Calculated properties

## PtIn₂Br₆ (Fm-3m)
r2SCAN+rVV10 results
volumetric mass density: 5.72 g/cm³
crystal binding energy relative to isolated atoms: 2.82 eV/atom

## Zr₃AlO (Pm-3m)
PBEsol results
volumetric mass density: 6.17 g/cm³
density of states at the Fermi level: 1.36 per eV per atom

## RbTlPbTe₃ (Cmcm)
r2SCAN+rVV10 results
volumetric mass density: 6.51 g/cm³
crystal binding energy relative to isolated atoms: 2.88 eV/atom

## CdSe (Fm-3m)
r2SCAN+rVV10 results
volumetric mass density: 7.03 g/cm³
energy above the convex hull of competing phases: 59 meV per atom
crystal binding energy relative to isolated atoms: 2.68 eV/atom
density of states at the Fermi level: 0.04 per eV per atom
experiment: CdSe (P63mc): density = 5.66 g/cm³, cohesive energy = 2.46 eV per atom (Born-Haber cycle)

## NaTlTc2O8 (I-4)
r²SCAN results
volumetric mass density: 4.76 g/cm³
crystal binding energy relative to isolated atoms: 4.80 eV/atom

## Nb6AlSn (Pm-3)
PBE results
volumetric mass density: 8.03 g/cm³
energy above the convex hull of competing phases: 24 meV per atom
crystal binding energy relative to isolated atoms: 6.24 eV/atom
density of states at the Fermi level: 1.67 per eV per atom

## FeSi₂ (C2/m)
r²SCAN results
volumetric mass density: 5.15 g/cm³
energy above the convex hull of competing phases: 136 meV per atom
crystal binding energy relative to isolated atoms: 4.81 eV/atom
density of states at the Fermi level: 0.33 per eV per atom
experiment: FeSi2 (β, Cmce): density = 4.93 g/cm³ (300 K)

## Sr2MgMoO6 (I4/m)
r²SCAN results
volumetric mass density: 5.29 g/cm³
energy above the convex hull of competing phases: -36 meV per atom
crystal binding energy relative to isolated atoms: 5.70 eV/atom

## Mg(OH)₂ (Fdd2)
r2SCAN+D3 results
volumetric mass density: 2.67 g/cm³
energy above the convex hull of competing phases: 41 meV per atom
experiment: Mg(OH)2 (brucite, P-3m1): density = 2.4 g/cm³ (synthetic)

## FeS (Pnma)
r²SCAN results
volumetric mass density: 3.79 g/cm³
crystal binding energy relative to isolated atoms: 4.31 eV/atom
density of states at the Fermi level: 0.511 per eV per atom
experiment: FeS (NiAs type, P63/mmc): cohesive energy = 4.14 eV per atom; FeS (phase not stated): density = 4.7 g/cm³ (298 K)

## BaPd₃Si₂ (Imma)
r²SCAN results
volumetric mass density: 7.71 g/cm³
crystal binding energy relative to isolated atoms: 4.67 eV/atom
density of states at the Fermi level: 0.50 per eV per atom

## Cu₂NiO₄ (Imma)
r²SCAN results
volumetric mass density: 6.10 g/cm³
crystal binding energy relative to isolated atoms: 4.23 eV/atom
density of states at the Fermi level: 0.201 per eV per atom

## Ba₂OsH₆ (Fm-3m)
PBE results
volumetric mass density: 5.93 g/cm³
crystal binding energy relative to isolated atoms: 3.40 eV/atom

## Cs2AgBiF11 (P1)
r2SCAN+rVV10 results
volumetric mass density: 4.76 g/cm³
energy above the convex hull of competing phases: 56 meV per atom
crystal binding energy relative to isolated atoms: 3.20 eV/atom

## NaCaPuF₆ (P3)
r²SCAN results
volumetric mass density: 5.99 g/cm³
energy above the convex hull of competing phases: 5 meV per atom
crystal binding energy relative to isolated atoms: 5.23 eV/atom

## Li₃PS₄ (Cmc2₁)
r2SCAN+rVV10 results
volumetric mass density: 1.91 g/cm³
energy above the convex hull of competing phases: 35 meV per atom
crystal binding energy relative to isolated atoms: 3.63 eV/atom

## CrB-type YSi
PBE results
volumetric mass density: 4.48 g/cm³
energy above the convex hull of competing phases: -86 meV per atom
crystal binding energy relative to isolated atoms: 5.23 eV/atom
density of states at the Fermi level: 0.53 per eV per atom
experiment: density = 4.5 g/cm³ (Bf)

## Ba₃InSe₄Cl (I4/mcm)
r²SCAN results
volumetric mass density: 5.18 g/cm³
energy above the convex hull of competing phases: 10 meV per atom
crystal binding energy relative to isolated atoms: 4.25 eV/atom

## zeta-phase Ta₄C₃
r²SCAN results
volumetric mass density: 14.68 g/cm³
energy above the convex hull of competing phases: -3 meV per atom
crystal binding energy relative to isolated atoms: 8.53 eV/atom
density of states at the Fermi level: 0.20 per eV per atom

## BeSiB₂P₄ (I-4)
PBE results
volumetric mass density: 2.69 g/cm³
energy above the convex hull of competing phases: 76 meV per atom
crystal binding energy relative to isolated atoms: 4.67 eV/atom

## Y₃Mn₂Se₂ (R-3m)
LDA results
volumetric mass density: 6.35 g/cm³
density of states at the Fermi level: 0.48 per eV per atom

## ThIr2Sn2 (P4/nmm)
r²SCAN results
volumetric mass density: 13.24 g/cm³
crystal binding energy relative to isolated atoms: 5.97 eV/atom
density of states at the Fermi level: 0.612 per eV per atom

## RbTaReO₆ (Cm)
r2SCAN+rVV10 results
volumetric mass density: 6.66 g/cm³
energy above the convex hull of competing phases: 57 meV per atom
crystal binding energy relative to isolated atoms: 6.21 eV/atom

## NaGaO₂ (I-42d)
r2SCAN+rVV10 results
volumetric mass density: 4.10 g/cm³
energy above the convex hull of competing phases: 15 meV per atom
crystal binding energy relative to isolated atoms: 4.55 eV/atom
experiment: NaGaO2 (β-NaFeO2 type, Pna21): density = 3.91 g/cm³